Q: What does DFT-r2SCAN give for ZnIn14Sn [P4/mmm]?
A: The Fermi-level DOS projected onto Zn 3d orbitals (per eV per Zn atom) is 0.006, the Fermi-level DOS projected onto In 5s orbitals (per eV per In atom) is 0.13, the Fermi-level DOS projected onto In 5p orbitals (per eV per In atom) is 0.30, the Fermi-level DOS projected onto Sn 5s orbitals (per eV per Sn atom) is 0.10 and the Fermi-level DOS projected onto Sn 5p orbitals (per eV per Sn atom) is 0.43.

Q: What does DFT-r2SCAN give for Sc4Nb2Si3C3 [C2/c]?
A: The Fermi-level DOS projected onto Sc 3d orbitals (per eV per Sc atom) is 0.49, the Fermi-level DOS projected onto Nb 4d orbitals (per eV per Nb atom) is 0.81, the Fermi-level DOS projected onto Si 3p orbitals (per eV per Si atom) is 0.18 and the Fermi-level DOS projected onto C 2p orbitals (per eV per C atom) is 0.11.

Task: estimate the DFT-r2SCAN result for Y3NS2 [Immm].
Answer: Fermi-level DOS projected onto Y 4d orbitals (per eV per Y atom) 0.55, Fermi-level DOS projected onto N 2p orbitals (per eV per N atom) 0.069 and Fermi-level DOS projected onto S 3p orbitals (per eV per S atom) 0.070

Task: estimate the DFT-r2SCAN result for Sc4As3P [Cmmm].
Answer: Fermi-level DOS projected onto Sc 3d orbitals (per eV per Sc atom) 0.13, Fermi-level DOS projected onto As 4s orbitals (per eV per As atom) 0.00, Fermi-level DOS projected onto As 4p orbitals (per eV per As atom) 0.081 and Fermi-level DOS projected onto P 3p orbitals (per eV per P atom) 0.069

Task: estimate the DFT-r2SCAN result for YAgAu2 [Fm-3m].
Answer: Fermi-level DOS projected onto Y 4d orbitals (per eV per Y atom) 0.87, Fermi-level DOS projected onto Ag 4d orbitals (per eV per Ag atom) 0.032 and Fermi-level DOS projected onto Au 5d orbitals (per eV per Au atom) 0.049

Q: What does DFT-r2SCAN give for TlNiIO6 [P312]?
A: The Fermi-level DOS projected onto Tl 6s orbitals (per eV per Tl atom) is 0.006, the Fermi-level DOS projected onto Tl 6p orbitals (per eV per Tl atom) is 0.003, the Fermi-level DOS projected onto Ni 3d orbitals (per eV per Ni atom) is 0.29, the Fermi-level DOS projected onto I 5p orbitals (per eV per I atom) is 0.002 and the Fermi-level DOS projected onto O 2p orbitals (per eV per O atom) is 0.049.

Q: What does DFT-r2SCAN give for HfZrZn2Ga2 [P-3m1]?
A: The Fermi-level DOS projected onto Hf 5d orbitals (per eV per Hf atom) is 0.73, the Fermi-level DOS projected onto Zr 4d orbitals (per eV per Zr atom) is 0.78, the Fermi-level DOS projected onto Zn 3d orbitals (per eV per Zn atom) is 0.016, the Fermi-level DOS projected onto Ga 4s orbitals (per eV per Ga atom) is 0.008 and the Fermi-level DOS projected onto Ga 4p orbitals (per eV per Ga atom) is 0.12.

Q: What does DFT-r2SCAN give for Sr2Rh4CuSn3 [P-4m2]?
A: The Fermi-level DOS projected onto Sr 4d orbitals (per eV per Sr atom) is 0.33, the Fermi-level DOS projected onto Rh 4d orbitals (per eV per Rh atom) is 0.41, the Fermi-level DOS projected onto Cu 3d orbitals (per eV per Cu atom) is 0.19, the Fermi-level DOS projected onto Sn 5s orbitals (per eV per Sn atom) is 0.048 and the Fermi-level DOS projected onto Sn 5p orbitals (per eV per Sn atom) is 0.37.

Q: What does DFT-r2SCAN give for stannite Cu2CdSnSe4 [I-42m]?
A: The Fermi-level DOS projected onto Cu 3d orbitals (per eV per Cu atom) is 0.006, the Fermi-level DOS projected onto Cd 4d orbitals (per eV per Cd atom) is 0.00, the Fermi-level DOS projected onto Sn 5s orbitals (per eV per Sn atom) is 0.00, the Fermi-level DOS projected onto Sn 5p orbitals (per eV per Sn atom) is 0.00 and the Fermi-level DOS projected onto Se 4p orbitals (per eV per Se atom) is 0.004.

Task: estimate the DFT-r2SCAN result for UPt2Si2 [C2/m].
Answer: Fermi-level DOS projected onto U 6d orbitals (per eV per U atom) 0.38, Fermi-level DOS projected onto U 5f orbitals (per eV per U atom) 1.05, Fermi-level DOS projected onto Pt 5d orbitals (per eV per Pt atom) 0.23 and Fermi-level DOS projected onto Si 3p orbitals (per eV per Si atom) 0.20

Task: estimate the r2SCAN+rVV10 result for Ba4AuGa [P4/mmm].
Answer: Fermi-level DOS projected onto Ba 5d orbitals (per eV per Ba atom) 0.68, Fermi-level DOS projected onto Au 5d orbitals (per eV per Au atom) 0.051, Fermi-level DOS projected onto Ga 4s orbitals (per eV per Ga atom) 0.039 and Fermi-level DOS projected onto Ga 4p orbitals (per eV per Ga atom) 0.73

Q: What does r2SCAN+rVV10 give for MnZr4Te8 [C2/m]?
A: The Fermi-level DOS projected onto Mn 3d orbitals (per eV per Mn atom) is 0.22, the Fermi-level DOS projected onto Zr 4d orbitals (per eV per Zr atom) is 0.79, the Fermi-level DOS projected onto Te 5s orbitals (per eV per Te atom) is 0.007 and the Fermi-level DOS projected onto Te 5p orbitals (per eV per Te atom) is 0.10.

Task: estimate the DFT-r2SCAN result for KEu4F10 [I4/m].
Answer: Fermi-level DOS projected onto Eu 5d orbitals (per eV per Eu atom) 0.005, Fermi-level DOS projected onto Eu 4f orbitals (per eV per Eu atom) 4.02 and Fermi-level DOS projected onto F 2p orbitals (per eV per F atom) 0.031

Q: What does DFT-r2SCAN give for Cu3Ag [C2/m]?
A: The Fermi-level DOS projected onto Cu 3d orbitals (per eV per Cu atom) is 0.093 and the Fermi-level DOS projected onto Ag 4d orbitals (per eV per Ag atom) is 0.048.

Q: What does DFT-r2SCAN give for Mo3Mn3N [Fd-3m]?
A: The Fermi-level DOS projected onto Mo 4d orbitals (per eV per Mo atom) is 0.50, the Fermi-level DOS projected onto Mn 3d orbitals (per eV per Mn atom) is 0.31 and the Fermi-level DOS projected onto N 2p orbitals (per eV per N atom) is 0.082.

Q: What does DFT-r2SCAN give for Y2Au3Ga2 [C2/m]?
A: The Fermi-level DOS projected onto Y 4d orbitals (per eV per Y atom) is 0.74, the Fermi-level DOS projected onto Au 5d orbitals (per eV per Au atom) is 0.088, the Fermi-level DOS projected onto Ga 4s orbitals (per eV per Ga atom) is 0.026 and the Fermi-level DOS projected onto Ga 4p orbitals (per eV per Ga atom) is 0.45.

Task: estimate the DFT-r2SCAN result for WAl [Fd-3m].
Answer: Fermi-level DOS projected onto W 5d orbitals (per eV per W atom) 0.23 and Fermi-level DOS projected onto Al 3p orbitals (per eV per Al atom) 0.072

Task: estimate the DFT-r2SCAN result for AgZn3 [Pmmn].
Answer: Fermi-level DOS projected onto Ag 4d orbitals (per eV per Ag atom) 0.036 and Fermi-level DOS projected onto Zn 3d orbitals (per eV per Zn atom) 0.004

Q: What does DFT-r2SCAN give for NbPdAl [Cmcm]?
A: The Fermi-level DOS projected onto Nb 4d orbitals (per eV per Nb atom) is 0.88, the Fermi-level DOS projected onto Pd 4d orbitals (per eV per Pd atom) is 0.25 and the Fermi-level DOS projected onto Al 3p orbitals (per eV per Al atom) is 0.28.

Q: What does DFT-r2SCAN give for Cu5Au5In2 [C2/m]?
A: The Fermi-level DOS projected onto Cu 3d orbitals (per eV per Cu atom) is 0.10, the Fermi-level DOS projected onto Au 5d orbitals (per eV per Au atom) is 0.079, the Fermi-level DOS projected onto In 5s orbitals (per eV per In atom) is 0.10 and the Fermi-level DOS projected onto In 5p orbitals (per eV per In atom) is 0.42.

Q: What does DFT-r2SCAN give for Nb4Ir5In [P4/mmm]?
A: The Fermi-level DOS projected onto Nb 4d orbitals (per eV per Nb atom) is 0.98, the Fermi-level DOS projected onto Ir 5d orbitals (per eV per Ir atom) is 0.43, the Fermi-level DOS projected onto In 5s orbitals (per eV per In atom) is 0.027 and the Fermi-level DOS projected onto In 5p orbitals (per eV per In atom) is 0.12.

Q: What does DFT-r2SCAN give for YMgSi [P-62m]?
A: The Fermi-level DOS projected onto Y 4d orbitals (per eV per Y atom) is 0.78 and the Fermi-level DOS projected onto Si 3p orbitals (per eV per Si atom) is 0.14.

Q: What does DFT-r2SCAN give for AcMgHgH [P4/nmm]?
A: The Fermi-level DOS projected onto Ac 6d orbitals (per eV per Ac atom) is 0.92, the Fermi-level DOS projected onto Ac 5f orbitals (per eV per Ac atom) is 0.18, the Fermi-level DOS projected onto Hg 5d orbitals (per eV per Hg atom) is 0.015 and the Fermi-level DOS projected onto H 1s orbitals (per eV per H atom) is 0.036.

Task: estimate the DFT-r2SCAN result for Sr2Pd3Ga4Si [P-4m2].
Answer: Fermi-level DOS projected onto Sr 4d orbitals (per eV per Sr atom) 0.47, Fermi-level DOS projected onto Pd 4d orbitals (per eV per Pd atom) 0.24, Fermi-level DOS projected onto Ga 4s orbitals (per eV per Ga atom) 0.062, Fermi-level DOS projected onto Ga 4p orbitals (per eV per Ga atom) 0.53 and Fermi-level DOS projected onto Si 3p orbitals (per eV per Si atom) 0.22